{"compound": "Ni5Pt4Fe3", "space_group": "P-4m2, tetragonal", "system": "neutral missing Pt atom (next to 4 Fe and 8 Ni), 48-site supercell", "method": "PBEsol", "electronic DOS in a window of about ±0.4 eV centered on the Fermi energy [states/eV per atom]": 0.922, "electron spin polarization in an energy window around EF [%]": -54.94, "total magnetization of the cell [Bohr magnetons]": 55.77, "max. atomic spin moment ms [Bohr magnetons]": 3.103}
{"compound": "MgSc2ZrO", "space_group": "P4/mmm", "system": "neutral Sc vacancy, 40-atom cell", "method": "r2SCAN+SOC", "electronic DOS in a window of about ±0.4 eV centered on the Fermi energy [states/eV per atom]": 0.624}
{"compound": "Pt9TiHf2", "space_group": "P4/mmm, tetragonal", "system": "neutral interstitial N, 24-site supercell", "method": "TM", "electronic DOS in a window of about ±0.4 eV centered on the Fermi energy [states/eV per atom]": 0.387}
{"compound": "TiZr2Si2", "space_group": "P4/mbm, tetragonal", "system": "Sc on the Ti site, 1 out of 6", "method": "r2SCAN-L", "electronic DOS in a window of about ±0.4 eV centered on the Fermi energy [states/eV per atom]": 0.843}
{"compound": "Ga2ZnCu9", "space_group": "P4/mmm, tetragonal", "system": "neutral Zn-on-Cu antisite defect (site 1 of 4), 48-site supercell", "method": "HSE06", "electronic DOS in a window of about ±0.4 eV centered on the Fermi energy [states/eV per atom]": 0.215}
{"compound": "LaZnAl2Si", "space_group": "I4mm", "method": "M06-SX", "electronic DOS in a window of about ±0.4 eV centered on the Fermi energy [states/eV per atom]": 0.329}
{"compound": "Cu4Sr3As4", "space_group": "P-3m1, trigonal", "method": "PBEsol", "electronic DOS in a window of about ±0.4 eV centered on the Fermi energy [states/eV per atom]": 0.364}
{"compound": "AlZnAg2Sc4", "space_group": "R-3m, rhombohedral", "system": "neutral Ag-on-Sc antisite defect (14-fold site), 32-site supercell", "method": "r2SCAN", "electronic DOS in a window of about ±0.4 eV centered on the Fermi energy [states/eV per atom]": 0.731}
{"compound": "Ti3SiCN", "space_group": "P-3m1, trigonal", "system": "neutral missing C atom, 48-site supercell", "method": "r2SCAN+rVV10", "electronic DOS in a window of about ±0.4 eV centered on the Fermi energy [states/eV per atom]": 0.376}
{"compound": "SnGdO", "space_group": "P4/nmm, tetragonal", "system": "N on the O site, 1 out of 8", "method": "HISS", "electronic DOS in a window of about ±0.4 eV centered on the Fermi energy [states/eV per atom]": 0.209, "electron spin polarization in an energy window around EF [%]": 4.51, "total magnetization of the cell [Bohr magnetons]": 55.89, "max. atomic spin moment ms [Bohr magnetons]": 6.926}
{"compound": "CuPt5Mg4", "space_group": "P4/mmm, tetragonal", "system": "neutral missing Mg atom (site 1 of 2), 40-site supercell", "method": "r2SCAN", "remark": "doubtful", "electronic DOS in a window of about ±0.4 eV centered on the Fermi energy [states/eV per atom]": 0.274}
{"compound": "HfPt6Al", "space_group": "P4/mmm", "method": "r2SCAN+SOC", "electronic DOS in a window of about ±0.4 eV centered on the Fermi energy [states/eV per atom]": 0.460}